When hexagonal Sr₅(AsO₄)₃Cl (P6₃/m) is calculated with HSE06 hybrid DFT, the calculated band gap is 5.96 eV.

We ran r2SCAN meta-GGA on K2CaBr4 (Pbam) and found that its electronic part of the relative permittivity at the r²SCAN level is 2.70.

When hexagonal BaRh₆SiAs₃ (P-6m2) is calculated with r2SCAN meta-GGA, the calculated band gap is 0.00 eV.

When monoclinic Ti₁₁Mo₁₀Al₅₉ (P2/m) is calculated with r2SCAN meta-GGA, the modulus of elasticity in shear is 103 GPa and the modulus of elasticity in tension is 245 GPa.